First-principles data

monoclinic hafnium dioxide (P2$_1$/c, no. 14), Sr$_{\mathrm{Hf}}$-W$_{\mathrm{Hf}}$ complex, charge +1, spin 1/2, about C1 symmetry, nucleus: Hf with 7 O at 2.02 to 2.24 Å, 3.08 Å from the atom with the most spin / DD-PBE0 on HSE06 geometries (remark: this charge is never the stable one; the isotropic part lacks core polarization) / isotropic ¹⁷⁷Hf hyperfine coupling a: -7.40 MHz / axial ¹⁷⁷Hf hyperfine coupling b (A∥ = a + 2b): -0.36 MHz